{"formula": "a shorted capacitor of wurtzite Zn0.67Mg0.33O (0001) between W-ended WN(0001) electrodes", "case": "8 cation planes thick, ordered alloy with zigzag chains of the rarer cation, NiAs-type WN strained to fit the film, single domain", "xc": "r2SCAN+rVV10", "remark": "not checked against measurements; an interface reacted; carriers spilled into the film in r2SCAN+rVV10, so barriers and fields reflect a pinned band edge, not the interface", "fraction of the bulk out-of-plane polarization retained at the center of the film [%]": 100}
{"formula": "a shorted capacitor of tetragonal (P4mm) KNbO3 (001) between Rh(001) electrodes", "case": "16 cation planes thick, ending in NbO2 below and KO above, fcc Rh strained to fit the film, abrupt single-domain model, polarized toward the top interface", "xc": "r2SCAN+rVV10", "remark": "not checked against measurements; a band edge is near the Fermi level in r2SCAN+rVV10, so carriers may spill into the film", "fraction of the bulk out-of-plane polarization retained at the center of the film [%]": 95}
{"formula": "a shorted capacitor of polar (Pca21) ZrO2 (001) between Mo(110) electrodes", "case": "8 cation planes thick, bcc Mo strained to fit the film, abrupt single-domain model, polarization counted from cubic fluorite, with 1 O removed for each outermost cation at its top interface, polarized away from the top interface", "xc": "r2SCAN+rVV10", "remark": "not checked against measurements", "fraction of the bulk out-of-plane polarization retained at the center of the film [%]": 102}